DFT results

With r2SCAN+rVV10, we obtain for Ca2EuAsCl3 (P4/mmm) a calculated band gap of 0.00 eV. Calculations on AgCuPuS3 (P-1) with HSE06 hybrid DFT yield a calculated band gap of 0.00 eV. With HSE06 hybrid DFT, we obtain for Cs2PS4 (P21/m) a calculated band gap of 0.00 eV. With HSE06 hybrid DFT, we obtain for Bi2Po3 (R-3m) a calculated band gap of 0.00 eV. With HSE06 hybrid DFT, we obtain for Ba6PtSb2N (P21/c) a calculated band gap of 0.00 eV. Calculations on CeS2Br2 (C2/m) with HSE06 hybrid DFT yield a calculated band gap of 1.70 eV. With HSE06 hybrid DFT, we obtain for Ba2Zn2AsPO (Cm) a calculated band gap of 1.56 eV. Calculations on K2SrAcO4 (P2/m) with r2SCAN meta-GGA yield a calculated band gap of 0.00 eV. Calculations on Cr2FeC2 (Cmcm) with r2SCAN meta-GGA yield a calculated band gap of 0.00 eV. With GW (G0W0@r2SCAN), we obtain for CaZn2As2 (P-3m1) a calculated band gap of 1.46 eV. Calculations on Sc3Te3Se (I4132) with HSE06 hybrid DFT yield a calculated band gap of 0.00 eV. With HSE06 hybrid DFT, we obtain for RbNa3Ga4Se6 (C2/m) a calculated band gap of 2.09 eV. With r2SCAN+rVV10, we obtain for C11H8O4 (P-1) a calculated band gap of 2.47 eV. Calculations on Na3Sr2EuBiAs2 (Amm2) with r2SCAN+rVV10 yield a calculated band gap of 0.12 eV. With HSE06 hybrid DFT, we obtain for RbFeSbF6 (P1) a calculated band gap of 4.06 eV. Calculations on C17H15BrO2S (P-1) with HSE06 hybrid DFT yield a calculated band gap of 3.55 eV.